Calculated properties

Task: estimate the HSE06 result for Cs2AuRhF6 (Fm-3m, No. 225).
Answer: onset of strong absorption (10 per μm) 3.542 eV, reflectance at 589 nm 7.316 %, refractive index at 589 nm 1.742, extinction coefficient at 589 nm 0.000, refractive index at 193 nm 1.743 and extinction coefficient at 193 nm 0.128

Q: What does PBEsol give for K2Au2ZrTe4 (C222)?
A: The onset of strong absorption (10 per μm) is 1.425 eV, the reflectance at 589 nm is 38.34 %, the refractive index at 589 nm is 3.319, the extinction coefficient at 589 nm is 1.696, the refractive index at 193 nm is 1.707 and the extinction coefficient at 193 nm is 1.880.

Task: estimate the TASK result for B6NP5 (Pmm2, No. 25) (+1.5% (001) biaxial strain).
Answer: onset of strong absorption (10 per μm) 3.838 eV, reflectance at 589 nm 25.35 %, refractive index at 589 nm 3.028, extinction coefficient at 589 nm 0.034, refractive index at 193 nm 4.391 and extinction coefficient at 193 nm 2.019

Task: estimate the M11 result for MgTe (Fm-3m) (+0.5% uniaxial strain along [001]).
Answer: onset of strong absorption (10 per μm) 8.107 eV, reflectance at 589 nm 12.88 %, refractive index at 589 nm 2.119, extinction coefficient at 589 nm 0.000, refractive index at 193 nm 2.546 and extinction coefficient at 193 nm 0.000

Q: What does PBEsol give for double perovskite strontium aluminum tantalate?
A: The onset of strong absorption (10 per μm) is 4.417 eV, the reflectance at 589 nm is 13.78 %, the refractive index at 589 nm is 2.181, the extinction coefficient at 589 nm is 0.000 and the refractive index at 193 nm is 2.005.

Q: What does rev-vdW-DF2 give for ScCl3 (scandium chloride) (Pmmn, No. 59) (fixed YCl3 cell)?
A: The onset of strong absorption (10 per μm) is 3.490 eV, the reflectance at 589 nm is 13.55 %, the refractive index at 589 nm is 2.165, the extinction coefficient at 589 nm is 0.000, the refractive index at 193 nm is 1.457 and the extinction coefficient at 193 nm is 1.097.

Task: estimate the HSE06 result for CaWS4 (I41/a, No. 88).
Answer: onset of strong absorption (10 per μm) 2.460 eV, reflectance at 589 nm 27.46 %, refractive index at 589 nm 3.201, extinction coefficient at 589 nm 0.046, refractive index at 193 nm 2.164 and extinction coefficient at 193 nm 1.512

Task: estimate the r²SCAN result for CaTiP2O8 (C2/m, No. 12).
Answer: onset of strong absorption (10 per μm) 3.526 eV, reflectance at 589 nm 10.75 %, refractive index at 589 nm 1.976, extinction coefficient at 589 nm 0.000, refractive index at 193 nm 1.716 and extinction coefficient at 193 nm 0.443

Q: What does r²SCAN give for CsTlSe (P4/nmm, No. 129)?
A: The onset of strong absorption (10 per μm) is 2.796 eV, the reflectance at 589 nm is 24.07 %, the refractive index at 589 nm is 2.898, the extinction coefficient at 589 nm is 0.265, the refractive index at 193 nm is 1.299 and the extinction coefficient at 193 nm is 0.860.

Task: estimate the PBEsol result for Ba2In2O5 (barium indate) (C2/m, No. 12).
Answer: onset of strong absorption (10 per μm) 3.054 eV, reflectance at 589 nm 16.56 %, refractive index at 589 nm 2.358, extinction coefficient at 589 nm 0.164, refractive index at 193 nm 2.024 and extinction coefficient at 193 nm 0.946

Q: What does r²SCAN give for spinel nickel germanate?
A: The onset of strong absorption (10 per μm) is 2.808 eV, the reflectance at 589 nm is 15.71 %, the refractive index at 589 nm is 2.313, the extinction coefficient at 589 nm is 0.001, the refractive index at 193 nm is 2.042 and the extinction coefficient at 193 nm is 0.904.

Task: estimate the HSE06 result for Li2SrGeSe4 (I-42m, No. 121) (P = 1 GPa).
Answer: onset of strong absorption (10 per μm) 3.869 eV, reflectance at 589 nm 17.43 %, refractive index at 589 nm 2.433, extinction coefficient at 589 nm 0.000, refractive index at 193 nm 2.666 and extinction coefficient at 193 nm 1.794

Task: estimate the HSE06 result for CaSiF6 (calcium hexafluorosilicate) (R-3, No. 148) (-1% strain applied along the [0001] axis).
Answer: onset of strong absorption (10 per μm) 10.99 eV, reflectance at 589 nm 1.689 %, refractive index at 589 nm 1.299, extinction coefficient at 589 nm 0.000, refractive index at 193 nm 1.335 and extinction coefficient at 193 nm 0.000

Task: estimate the HSE06 result for La2PbZrO6 (R3, No. 146).
Answer: onset of strong absorption (10 per μm) 4.385 eV, reflectance at 589 nm 12.78 %, refractive index at 589 nm 2.113, extinction coefficient at 589 nm 0.000, refractive index at 193 nm 2.534 and extinction coefficient at 193 nm 0.667

Task: estimate the PBEsol result for BaCaO2 (P4/nmm, No. 129).
Answer: onset of strong absorption (10 per μm) 4.074 eV, reflectance at 589 nm 13.58 %, refractive index at 589 nm 2.167, extinction coefficient at 589 nm 0.000, refractive index at 193 nm 2.510 and extinction coefficient at 193 nm 1.456

Task: estimate the r²SCAN result for MgPb3S2SeTe (I4mm) (+1.6% uniaxial strain along [110]).
Answer: onset of strong absorption (10 per μm) 1.793 eV, reflectance at 589 nm 43.32 %, refractive index at 589 nm 4.579, extinction coefficient at 589 nm 1.091, refractive index at 193 nm 1.332 and extinction coefficient at 193 nm 1.865